{"compound": "unsupported 8-cation-layer (101) slab cleaved from ferroelectric o-HfO2 (Pca21)", "system": "P_s along c, 2 × (OH⁻ on the + face, H⁺ on the − face) adsorbed per cell of area 36 Å²", "method": "HSE06 on r²SCAN+rVV10 geometries", "remark": "this method missed its lab check; sensitive to the arrangement of H; the k-mesh can miss a band edge", "ionisation potential from the bulk valence band maximum at the positively polarised face [eV]": 5.99, "ionisation energy from the bulk band edge (polarisation's negative face) [eV]": 5.99}
{"compound": "a free-standing (101) film of 4 cation layers cut from polar orthorhombic (Pca21) ZrO2", "system": "polar axis c, bare", "method": "r²SCAN+rVV10", "remark": "not checked against measurements; the k-mesh can miss a band edge", "IP of the P+ surface [eV]": 5.32, "VBM depth below the vacuum level of the negative polar face [eV]": 6.30, "electron affinity χ of the positively poled surface [eV]": 2.02, "electron affinity of the negative polar surface [eV]": 2.99, "theoretical electronic band gap (counting any surface states) [eV]": 3.30}
{"compound": "a free-standing (011) film of 8 cation layers cut from polar orthorhombic (Pca21) Hf0.5Zr0.5O2", "system": "polar axis c, Hf and Zr in alternate planes, with 1 × (NH2⁻ added on the positive face and H⁺ added on the negative face) per 37 Å² cell", "method": "one-shot HSE06 on r²SCAN+rVV10 orbitals and geometries", "remark": "not checked against measurements; sensitive to the arrangement of H; the k-mesh can miss a band edge", "IP of the P+ surface [eV]": 6.47, "VBM depth below the vacuum level of the negative polar face [eV]": 5.54, "electron affinity χ of the positively poled surface [eV]": 2.30, "electron affinity of the negative polar surface [eV]": 1.37, "theoretical electronic band gap (counting any surface states) [eV]": 4.17}